{"formula": "indium monophosphide", "sg": "F-43m", "case": "ordered alloy with N substituting for 1 of 8 P atoms, neutral In8P7N cell of symmetry F-43m, in tension along [111], other stresses relaxed", "xc": "r²SCAN", "bond distance r_In–N (bond with the largest elongation, ε_tensile = 10%) [angstrom]": 2.587}